{"compound": "β-silicon nitride", "space_group": "P6₃/m", "system": "Al on the Si site next to an interstitial O atom, charge +1, spin 1, about C1 symmetry, nucleus: N with 2 Si at 1.77 to 1.78 Å and 1 Al at 1.88 Å, with the most spin", "method": "HSE", "isotropic ¹⁴N hfcc [MHz]": 11.9, "axial part b of the ¹⁴N hyperfine interaction (A∥ = a_iso + 2b) [MHz]": 16.4, "¹⁴N NQCC [MHz]": 3.66, "asymmetry of the EFG tensor": 0.47, "local spin population from Voronoi analysis [electrons]": 0.658, "s-orbital spin population in the atom's PAW sphere [electrons]": 0.017}